DFT results

hexagonal LiO (No. 194), under uniaxial strain of -1% in the [11-20] direction; PET-OMAD-S+D3(BJ) (machine-learned potential); strain energy: 0.407 meV atom⁻¹; σ (uniaxial, tension positive): -1.698 GPa
CsBrF2 (Pnnm), +1% biaxial strain in the (010) plane; r2SCAN; strain energy: 0.359 meV atom⁻¹; direction-averaged in-plane stress σip (positive for tension): 0.204 GPa
CuAl2-type FeGe2, under uniaxial strain of -1.6% in the [001] direction; PET-OMat-S (machine-learned potential); strain energy: 2.932 meV atom⁻¹; σ (uniaxial, tension positive): -3.969 GPa
Li2RbCs3P2 (No. 6), uniaxial strain ∥ [100]: +3%, transverse dimensions constant; r2SCAN; strain energy: 2.092 meV atom⁻¹; σ (uniaxial, tension positive): 0.618 GPa